Computed values

reaction Ru(EtCp)2(g) + 31/2 O2(g) → Ru(s) + 14 CO2(g) + 6 H2(g) + 3 H2O(g) by r2SCAN+rVV10//rev-vdW-DF2 (remark: this method missed its lab check, putting depositions too far uphill) => reaction energy from total electronic energies -60.31 eV, reaction free energy ΔG(T = 200 °C, p_i = 1 bar for each gas) -64.58 eV, reaction free energy ΔG(T = 300 °C, p_i = 1 bar for each gas) -65.32 eV, reaction free energy ΔG(T = 400 °C, p_i = 1 bar for each gas) -66.09 eV
reaction MoO2Br2(g) + 5 Si2Cl6(g) + 2 H2(g) → MoSi2(s) + 1/2 SiBr4(g) + 15/2 SiCl4(g) + 2 H2O(g) by rev-vdW-DF2 (remark: this method missed its lab check, putting depositions too far uphill) => reaction energy from total electronic energies -2.62 eV, reaction free energy ΔG(T = 200 °C, p_i = 1 bar for each gas) -3.30 eV, reaction free energy ΔG(T = 300 °C, p_i = 1 bar for each gas) -3.48 eV, reaction free energy ΔG(T = 400 °C, p_i = 1 bar for each gas) -3.64 eV
reaction Ti(N(CH3)2)2Cl2(g) + 2 Al(CH3)3(g) + 3/2 H2(g) → TiAl(s) + Al(CH3)Cl2(g) + 2 CH3NCH2(g) + 5 CH4(g) by rev-vdW-DF2 (remark: this method missed its lab check, putting depositions too far uphill) => reaction energy from total electronic energies -0.21 eV, reaction free energy ΔG(T = 200 °C, p_i = 1 bar for each gas) -1.93 eV, reaction free energy ΔG(T = 300 °C, p_i = 1 bar for each gas) -2.30 eV, reaction free energy ΔG(T = 400 °C, p_i = 1 bar for each gas) -2.66 eV
reaction TaH3Cp2(g) + Si2Cl6(g) + 19/6 H2(g) → TaSi2(s) + 10/3 CH3CCH(g) + 6 HCl(g) by optB88-vdW//rev-vdW-DF2 (remark: this method missed its lab check, putting depositions too far uphill) => reaction energy from total electronic energies 8.59 eV, reaction free energy ΔG(T = 200 °C, p_i = 1 bar for each gas) 5.02 eV, reaction free energy ΔG(T = 300 °C, p_i = 1 bar for each gas) 4.28 eV, reaction free energy ΔG(T = 400 °C, p_i = 1 bar for each gas) 3.54 eV
TiF4(g) + 12 SiH2I2(g) → TiSi2(s) + 6 SiI4(g) + 4 SiH3F(g) + 6 H2(g) by RPBE//rev-vdW-DF2 (remark: this method missed its lab check, putting depositions too far uphill) => reaction energy from total electronic energies 0.99 eV, reaction free energy ΔG(T = 200 °C, p_i = 1 bar for each gas) 0.35 eV, reaction free energy ΔG(T = 300 °C, p_i = 1 bar for each gas) 0.24 eV, reaction free energy ΔG(T = 400 °C, p_i = 1 bar for each gas) 0.12 eV
the reaction 5 Mo(CO)6(g) + 3 SiH4(g) → Mo5Si3(s) + 30 CO(g) + 6 H2(g) by optB88-vdW//rev-vdW-DF2 (remark: this method missed its lab check, putting depositions too far uphill) => reaction energy from total electronic energies 22.32 eV, reaction free energy ΔG(T = 200 °C, p_i = 1 bar for each gas) 2.00 eV, reaction free energy ΔG(T = 300 °C, p_i = 1 bar for each gas) -1.86 eV, reaction free energy ΔG(T = 400 °C, p_i = 1 bar for each gas) -5.67 eV
ZrBr4(g) + 4 SiH2Cl2(g) → ZrSi2(s) + 2 SiCl2(g) + 4 HBr(g) + 4 HCl(g) by rev-vdW-DF2 (remark: this method missed its lab check, putting depositions too far uphill) => reaction energy from total electronic energies 9.06 eV, reaction free energy ΔG(T = 200 °C, p_i = 1 bar for each gas) 5.72 eV, reaction free energy ΔG(T = 300 °C, p_i = 1 bar for each gas) 5.08 eV, reaction free energy ΔG(T = 400 °C, p_i = 1 bar for each gas) 4.44 eV
net deposition reaction WCl5 (g) + 5⁄3 NH3 (g) -> W (s) + 5⁄6 N2 (g) + 5 HCl (g) by rev-vdW-DF2 (remark: this method missed its lab check, putting depositions too far uphill) => reaction energy from total electronic energies 2.11 eV, reaction free energy ΔG(T = 200 °C, p_i = 1 bar for each gas) -0.31 eV, reaction free energy ΔG(T = 300 °C, p_i = 1 bar for each gas) -0.71 eV, reaction free energy ΔG(T = 400 °C, p_i = 1 bar for each gas) -1.12 eV
reaction Ni(CH2CHCH2)Cp(g) + 8 HCOOH(g) → Ni(s) + 16 CO(g) + 13 H2(g) by optB88-vdW//rev-vdW-DF2 (remark: this method missed its lab check, putting depositions too far uphill) => reaction energy from total electronic energies 17.06 eV, reaction free energy ΔG(T = 200 °C, p_i = 1 bar for each gas) 0.59 eV, reaction free energy ΔG(T = 300 °C, p_i = 1 bar for each gas) -2.15 eV, reaction free energy ΔG(T = 400 °C, p_i = 1 bar for each gas) -4.90 eV
the reaction MoCp(CO)2(NO)(g) + 7/2 O3(g) → Mo(s) + 4 CO2(g) + 3 CO(g) + 1/2 N2(g) + 5/2 H2O(g) by rev-vdW-DF2 (remark: this method missed its lab check, putting depositions too far uphill) => reaction energy from total electronic energies -24.80 eV, reaction free energy ΔG(T = 200 °C, p_i = 1 bar for each gas) -28.58 eV, reaction free energy ΔG(T = 300 °C, p_i = 1 bar for each gas) -29.35 eV, reaction free energy ΔG(T = 400 °C, p_i = 1 bar for each gas) -30.12 eV
reaction 1/2 [Al(N(CH3)2)3]2(g) + Ni(CH2CHCH2)2(g) → NiAl(s) + 3 CH3NCH2(g) + 2 C2H2(g) + 3/2 H2(g) + 2 CH3(g) by RPBE//rev-vdW-DF2 (remark: this method missed its lab check, putting depositions too far uphill) => reaction energy from total electronic energies 8.71 eV, reaction free energy ΔG(T = 200 °C, p_i = 1 bar for each gas) 2.45 eV, reaction free energy ΔG(T = 300 °C, p_i = 1 bar for each gas) 1.34 eV, reaction free energy ΔG(T = 400 °C, p_i = 1 bar for each gas) 0.22 eV
the reaction 5 AlH3(N(CH3)3)(g) + 2 NiCp(NO)(g) → Ni2Al3(s) + 2 AlCp(g) + 5 N(CH3)3(g) + 5/2 H2(g) + 2 NH3(g) + 2 H2O(g) by RPBE//rev-vdW-DF2 (remark: this method missed its lab check, putting depositions too far uphill) => reaction energy from total electronic energies -8.76 eV, reaction free energy ΔG(T = 200 °C, p_i = 1 bar for each gas) -12.20 eV, reaction free energy ΔG(T = 300 °C, p_i = 1 bar for each gas) -13.03 eV, reaction free energy ΔG(T = 400 °C, p_i = 1 bar for each gas) -13.85 eV
reaction W((CH3)3CN)2(N(CH3)2)2(g) + 3 SiH2I2(g) → WSi2(s) + 2 CH3C(CH2)CH3(g) + 2 CH3NCH2(g) + SiI2(g) + 2 NH3(g) + 4 HI(g) by rev-vdW-DF2 (remark: this method missed its lab check, putting depositions too far uphill) => reaction energy from total electronic energies 5.26 eV, reaction free energy ΔG(T = 200 °C, p_i = 1 bar for each gas) 0.01 eV, reaction free energy ΔG(T = 300 °C, p_i = 1 bar for each gas) -0.99 eV, reaction free energy ΔG(T = 400 °C, p_i = 1 bar for each gas) -2.00 eV
reaction Ir(EtCp)(chd)(g) + 9/2 CH3OH(g) → Ir(s) + 13/2 C2H4(g) + 9/2 HCHO(g), chd: 1,3-cyclohexadiene by rev-vdW-DF2 (remark: this method missed its lab check, putting depositions too far uphill) => reaction energy from total electronic energies 6.35 eV, reaction free energy ΔG(T = 200 °C, p_i = 1 bar for each gas) 1.17 eV, reaction free energy ΔG(T = 300 °C, p_i = 1 bar for each gas) 0.25 eV, reaction free energy ΔG(T = 400 °C, p_i = 1 bar for each gas) -0.65 eV
reaction Ni(tmeda)Cl2(g) + 11 AlH(CH3)2(g) → NiAl3(s) + 6 Al(CH3)3(g) + 2 Al(CH3)2Cl(g) + tmeda(g) + 11/2 H2(g), tmeda: tetramethylethylenediamine by optB88-vdW//rev-vdW-DF2 (remark: this method missed its lab check, putting depositions too far uphill) => reaction energy from total electronic energies -7.82 eV, reaction free energy ΔG(T = 200 °C, p_i = 1 bar for each gas) -8.33 eV, reaction free energy ΔG(T = 300 °C, p_i = 1 bar for each gas) -8.47 eV, reaction free energy ΔG(T = 400 °C, p_i = 1 bar for each gas) -8.61 eV
reaction 9 W(s) + WH2Cp2(g) → 10 WC(s) + 6 H2(g) by rev-vdW-DF2 (remark: this method missed its lab check, putting depositions too far uphill) => reaction energy from total electronic energies -6.65 eV, reaction free energy ΔG(T = 200 °C, p_i = 1 bar for each gas) -10.30 eV, reaction free energy ΔG(T = 300 °C, p_i = 1 bar for each gas) -10.79 eV, reaction free energy ΔG(T = 400 °C, p_i = 1 bar for each gas) -11.28 eV
Pt(PF3)4/H2O2 process for Pt, Pt(PF3)4(g) + 4 H2O2(g) → Pt(s) + 4 POF3(g) + 4 H2O(g) by RPBE//rev-vdW-DF2 (remark: this method missed its lab check, putting depositions too far uphill) => reaction energy from total electronic energies -13.32 eV, reaction free energy ΔG(T = 200 °C, p_i = 1 bar for each gas) -15.24 eV, reaction free energy ΔG(T = 300 °C, p_i = 1 bar for each gas) -15.61 eV, reaction free energy ΔG(T = 400 °C, p_i = 1 bar for each gas) -15.96 eV
reaction Rh(C2H4)2Cp(g) + 49/6 O3(g) → Rh(s) + 9 CO2(g) + 13/2 H2O(g) by optB88-vdW//rev-vdW-DF2 (remark: this method missed its lab check, putting depositions too far uphill) => reaction energy from total electronic energies -63.08 eV, reaction free energy ΔG(T = 200 °C, p_i = 1 bar for each gas) -66.79 eV, reaction free energy ΔG(T = 300 °C, p_i = 1 bar for each gas) -67.65 eV, reaction free energy ΔG(T = 400 °C, p_i = 1 bar for each gas) -68.49 eV
reaction Al(CH3)3(g) + RuO4(g) → RuAl(s) + 3 CO(g) + 9/2 H2(g) + 1/2 O2(g) by rev-vdW-DF2 (remark: this method missed its lab check, putting depositions too far uphill) => reaction energy from total electronic energies 1.01 eV, reaction free energy ΔG(T = 200 °C, p_i = 1 bar for each gas) -3.37 eV, reaction free energy ΔG(T = 300 °C, p_i = 1 bar for each gas) -4.11 eV, reaction free energy ΔG(T = 400 °C, p_i = 1 bar for each gas) -4.85 eV
reaction Sc(MeCp)3(g) + 1/3 Si3H8(g) → ScSi(s) + 3 cyclo[C(CH2)CHCHCHCH](g) + 17/6 H2(g) by optB88-vdW//rev-vdW-DF2 (remark: this method missed its lab check, putting depositions too far uphill) => reaction energy from total electronic energies 5.42 eV, reaction free energy ΔG(T = 200 °C, p_i = 1 bar for each gas) 2.00 eV, reaction free energy ΔG(T = 300 °C, p_i = 1 bar for each gas) 1.40 eV, reaction free energy ΔG(T = 400 °C, p_i = 1 bar for each gas) 0.80 eV
reaction ZrF4(g) + 7/2 [AlI3]2(g) + 21/2 H2(g) → ZrAl3(s) + 4 AlF(g) + 21 HI(g) by RPBE//rev-vdW-DF2 (remark: this method missed its lab check, putting depositions too far uphill) => reaction energy from total electronic energies 25.74 eV, reaction free energy ΔG(T = 200 °C, p_i = 1 bar for each gas) 17.64 eV, reaction free energy ΔG(T = 300 °C, p_i = 1 bar for each gas) 16.14 eV, reaction free energy ΔG(T = 400 °C, p_i = 1 bar for each gas) 14.66 eV
reaction CoCp2(g) + CH3CH2OH(g) → Co(s) + 2 CpH(g) + CH3CHO(g) by optB88-vdW//rev-vdW-DF2 (remark: this method missed its lab check, putting depositions too far uphill) => reaction energy from total electronic energies 0.44 eV, reaction free energy ΔG(T = 200 °C, p_i = 1 bar for each gas) -0.45 eV, reaction free energy ΔG(T = 300 °C, p_i = 1 bar for each gas) -0.62 eV, reaction free energy ΔG(T = 400 °C, p_i = 1 bar for each gas) -0.77 eV
reaction Cu(hfac)(cod)(g) + 7/6 [AlH(CH3)2]3(g) → CuAl2(s) + Al(hfac)(CH3)2(g) + 1/2 Al(CH3)3(g) + cod(g) + 7/2 CH4(g), cod: 1,5-cyclooctadiene, hfac: hexafluoroacetylacetonate by r2SCAN+rVV10//rev-vdW-DF2 (remark: this method missed its lab check, putting depositions too far uphill) => reaction energy from total electronic energies -3.40 eV, reaction free energy ΔG(T = 200 °C, p_i = 1 bar for each gas) -5.46 eV, reaction free energy ΔG(T = 300 °C, p_i = 1 bar for each gas) -5.91 eV, reaction free energy ΔG(T = 400 °C, p_i = 1 bar for each gas) -6.35 eV
the reaction NiCp2(g) → Ni(s) + 15/2 C(s) + 5/2 CH4(g) by optB88-vdW//rev-vdW-DF2 (remark: this method missed its lab check, putting depositions too far uphill) => reaction energy from total electronic energies -5.64 eV, reaction free energy ΔG(T = 200 °C, p_i = 1 bar for each gas) -6.30 eV, reaction free energy ΔG(T = 300 °C, p_i = 1 bar for each gas) -6.43 eV, reaction free energy ΔG(T = 400 °C, p_i = 1 bar for each gas) -6.54 eV
reaction Co(iPr-amd)2(g) + 5 SiH2Cl2(g) → CoSi2(s) + 3 SiCl2(g) + 6 C2H2(g) + 4 HCN(g) + 12 H2(g) + 4 HCl(g), iPr-amd: N,N'-diisopropylacetamidinate by optB88-vdW//rev-vdW-DF2 (remark: this method missed its lab check, putting depositions too far uphill) => reaction energy from total electronic energies 30.08 eV, reaction free energy ΔG(T = 200 °C, p_i = 1 bar for each gas) 11.24 eV, reaction free energy ΔG(T = 300 °C, p_i = 1 bar for each gas) 7.98 eV, reaction free energy ΔG(T = 400 °C, p_i = 1 bar for each gas) 4.69 eV
reaction 2/3 ScSi(s) + SiH2I2(g) → 2/3 ScI3(s) + 5/3 Si(s) + H2(g) by RPBE//rev-vdW-DF2 (remark: not checked against measurements) => reaction energy from total electronic energies -0.98 eV, reaction free energy ΔG(T = 200 °C, p_i = 1 bar for each gas) -0.69 eV, reaction free energy ΔG(T = 300 °C, p_i = 1 bar for each gas) -0.63 eV, reaction free energy ΔG(T = 400 °C, p_i = 1 bar for each gas) -0.58 eV
the reaction 2 Co(iPr-amd)2(g) + 1/2 Si2Cl6(g) → Co2Si(s) + 7/2 CH3CH(CH3)NC(CH3)NC(CH3)CH3(g) + CH3CHCH2(g) + 1/2 CH3CN(g) + 3 HCl(g) + 1/2 NH3(g), iPr-amd: N,N'-diisopropylacetamidinate by RPBE//rev-vdW-DF2 (remark: this method missed its lab check, putting depositions too far uphill) => reaction energy from total electronic energies 1.30 eV, reaction free energy ΔG(T = 200 °C, p_i = 1 bar for each gas) -4.28 eV, reaction free energy ΔG(T = 300 °C, p_i = 1 bar for each gas) -5.30 eV, reaction free energy ΔG(T = 400 °C, p_i = 1 bar for each gas) -6.32 eV
Ni(PF3)4(g) + 2 SiH3N(CH3)2(g) → NiSi2(s) + 2 HN(CH3)2(g) + 4 PF3(g) + 2 H2(g) by rev-vdW-DF2 (remark: this method missed its lab check, putting depositions too far uphill) => reaction energy from total electronic energies 1.01 eV, reaction free energy ΔG(T = 200 °C, p_i = 1 bar for each gas) -2.50 eV, reaction free energy ΔG(T = 300 °C, p_i = 1 bar for each gas) -3.19 eV, reaction free energy ΔG(T = 400 °C, p_i = 1 bar for each gas) -3.87 eV
reaction Ti(CH3)2Cp2(g) + 16 H2(g) → Ti(s) + 12 CH4(g) by RPBE//rev-vdW-DF2 (remark: this method missed its lab check, putting depositions too far uphill) => reaction energy from total electronic energies -13.33 eV, reaction free energy ΔG(T = 200 °C, p_i = 1 bar for each gas) -8.73 eV, reaction free energy ΔG(T = 300 °C, p_i = 1 bar for each gas) -8.28 eV, reaction free energy ΔG(T = 400 °C, p_i = 1 bar for each gas) -7.76 eV
reaction Hf(N(CH3)2)3Cp(g) + SiH4(g) → HfSi(s) + 4 C2H4(g) + 3 HCN(g) + 4 H2(g) by RPBE//rev-vdW-DF2 (remark: this method missed its lab check, putting depositions too far uphill) => reaction energy from total electronic energies 6.34 eV, reaction free energy ΔG(T = 200 °C, p_i = 1 bar for each gas) -0.83 eV, reaction free energy ΔG(T = 300 °C, p_i = 1 bar for each gas) -2.12 eV, reaction free energy ΔG(T = 400 °C, p_i = 1 bar for each gas) -3.41 eV
the reaction 7/4 TiI4(g) + 4 Si2Cl6(g) → TiSi(s) + 3/4 TiCl4(g) + 7 SiCl3I(g) by optB88-vdW//rev-vdW-DF2 (remark: this method missed its lab check, putting depositions too far uphill) => reaction energy from total electronic energies 0.92 eV, reaction free energy ΔG(T = 200 °C, p_i = 1 bar for each gas) -0.50 eV, reaction free energy ΔG(T = 300 °C, p_i = 1 bar for each gas) -0.77 eV, reaction free energy ΔG(T = 400 °C, p_i = 1 bar for each gas) -1.02 eV
reaction 6 Ni(s) + Si2H6(g) → 2 Ni3Si(s) + 3 H2(g) by rev-vdW-DF2 (remark: not checked against measurements) => reaction energy from total electronic energies -4.14 eV, reaction free energy ΔG(T = 200 °C, p_i = 1 bar for each gas) -5.17 eV, reaction free energy ΔG(T = 300 °C, p_i = 1 bar for each gas) -5.36 eV, reaction free energy ΔG(T = 400 °C, p_i = 1 bar for each gas) -5.56 eV